orthorhombic ZrTi3Si2 (space group Fmm2) by PET-OMat-S (machine-learned potential) -> E_mix (ref. Zr2Si and Ti2Si, both I4/mcm) 38.37 meV atom⁻¹